Formula, Space group, Functional, Energy above hull [meV/atom], Density [g/cm³]
Rb2UBr5, Pnma, r2SCAN+U, 0.0, 4.75